product complex of the vapor-phase ligand redistribution HfH$_3$Cl + SiH$_4$ → HfH$_4$ + SiH$_3$Cl, S = 0
functional: ωB97X-D3(BJ)
interatomic distance R(Hf-Cl) for the bond cleaved during the reaction: 4.27 Å
Mayer bond order of the Hf–Cl bond broken in the reaction: 0.04
interatomic distance R(Si-H) for the bond cleaved during the reaction: 3.59 Å
Mayer bond order of the Si–H bond broken in the reaction: 0.00
distance between the Hf and H atoms that become bonded in the reaction: 1.85 Å
Mayer bond index of the Hf-H bond that the reaction creates: 0.98